Simulation summary

Formula  Symmetry  Case  Functional  Remark  Result
C$_{4}$F$_{2}$O$_{2}$Tl  P$\bar{1}$  -  r2SCAN  -  directionally averaged hole effective mass (harmonic mean) 2.775 m_e
Mg$_{2}$Pb$_{2}$Se$_{5}$Sn  I4mm  -  TPSS  -  directionally averaged hole effective mass (harmonic mean) 0.228 m_e
Al$_{3}$AsInSb$_{3}$  R3m  -  LDA  -  directionally averaged hole effective mass (harmonic mean) 0.129 m_e
H$_{2}$KO$_{3}$PS  Cm  ε$_{biax}$ = +3% in the (001) plane  PBEsol  doubtful  directionally averaged hole effective mass (harmonic mean) 7.180 m_e
SiSn  I-4  -1.6% biaxial strain in the (001) plane  r2SCAN  -  directionally averaged hole effective mass (harmonic mean) 0.129 m_e; total energy per atom referenced to zero strain 5.097 meV per atom; average in-plane normal stress (+ tensile, − compressive) -1.931 GPa
C$_{6}$N$_{6}$S$_{3}$  P2$_{1}$  -  r²SCAN+D3(BJ)  -  directionally averaged hole effective mass (harmonic mean) 3.692 m_e
rocksaline MgMoN$_{2}$  -  -  TASK  -  directionally averaged hole effective mass (harmonic mean) 0.391 m_e
FOP  P2$_{1}$  -  r²SCAN+D3(BJ)  doubtful  directionally averaged hole effective mass (harmonic mean) 1.056 m_e
AgCrP$_{2}$S$_{6}$  P2/c  +2.4% uniaxial deformation along [001], cell otherwise fixed  r²SCAN+rVV10  not the ground state; doubtful  directionally averaged hole effective mass (harmonic mean) 0.993 m_e
C$_{14}$H$_{18}$Ag$_{2}$Cl$_{4}$N$_{2}$  C2/m  -  TPSS  doubtful  directionally averaged hole effective mass (harmonic mean) 3.087 m_e
Mg2Hg3Se4Te  Imm2  -  r2SCAN  doubtful: the gap is so narrow that the bands may be inverted  directionally averaged hole effective mass (harmonic mean) 0.142 m_e
C$_{2}$CuRb  P4$_{2}$/mmc  -  PBEsol  doubtful  directionally averaged hole effective mass (harmonic mean) 1.065 m_e
AuBa$_{4}$Bi$_{2}$Cu  P4/mmm  -  LDA  doubtful: the gap is so narrow that the bands may be inverted  directionally averaged hole effective mass (harmonic mean) 0.144 m_e
Mg2GaAl3O8  R3m  -1.2% biaxial strain in the (10-10) plane  r2SCAN  doubtful  directionally averaged hole effective mass (harmonic mean) 2.262 m_e
C12H14Cl4N4O2Pt  P-1  at 6 GPa  r²SCAN+D3(BJ)  doubtful  directionally averaged hole effective mass (harmonic mean) 5.603 m_e
Ir$_{2}$Sb$_{2}$TaY  Pmn2$_{1}$  -  BLYP  -  directionally averaged hole effective mass (harmonic mean) 0.482 m_e